Simulation summary

alpha-cristobalite SiO$_2$ (101) surface carrying 4.9 × 10¹⁴ single silanols/cm², band of the rock of CH3 bonded to C (mixed with the C-C stretch of CH2 bonded to C and Si; wag of CH2 bonded to C and Si; one mode per cell) at the reacting site after the step O-H* + Si(nPr)Cl3 → O-Si(nPr)Cl2* + HCl, in-plane cell area of 1.6 nm² / GGA-PBEsol (remark: not checked against measurements; the product may have lower forms; rough, from few k-points) / infrared intensity (per cell, summed over both in-plane directions) 34 km/mol